We ran DFT-r2SCAN on TiGa₄ in #63 and found that its heat of formation is -0.22 eV atom⁻¹.
We ran DFT-r2SCAN on RuIrZn₂ in #166 and found that its heat of formation is -0.08 eV atom⁻¹.
We ran r2SCAN+rVV10 on KThI4 in C2/c and found that its heat of formation is -1.52 eV atom⁻¹.
When La₃ScAs₅ in #193 is calculated with DFT-PBE, the heat of formation is -1.30 eV atom⁻¹.
When CoRhI6 in R3 is calculated with r2SCAN+rVV10, the heat of formation is -0.27 eV atom⁻¹.
When YNbC₂ in #62 (non-spin-polarized) is calculated with DFT-r2SCAN, the heat of formation is -0.53 eV atom⁻¹.
We ran DFT-r2SCAN on LiEuGaS₃ in #63 and found that its heat of formation is -1.50 eV atom⁻¹.
We ran r2SCAN+rVV10 on PtSi₂As₂ in #9 and found that its heat of formation is -0.35 eV atom⁻¹.
When Zr₂BAs in #166 is calculated with DFT-r2SCAN, the heat of formation is -1.01 eV atom⁻¹.
We ran r2SCAN+rVV10 on YMn₄Cu₂Ge₂ in #139 and found that its heat of formation is -0.33 eV atom⁻¹.
We ran r2SCAN+rVV10 on KCaNi₄As₄ in #123 and found that its heat of formation is -0.57 eV atom⁻¹.
When Ni₃Bi₂Se₂ in #166 is calculated with DFT-r2SCAN, the heat of formation is -0.15 eV atom⁻¹.
We ran DFT-r2SCAN on CsTl₃F₄ in #8 and found that its heat of formation is -2.12 eV atom⁻¹.
When BeAlB in #216 is calculated with r2SCAN+rVV10, the heat of formation is -0.09 eV atom⁻¹.
We ran DFT-PBE on SnO in #198 and found that its heat of formation is -1.18 eV atom⁻¹. In experiments on SnO (tetragonal, P4/nmm), the formation enthalpy is -286 kJ/mol.
When KMg₄Bi₃ in #63 is calculated with r2SCAN+rVV10, the heat of formation is -0.45 eV atom⁻¹.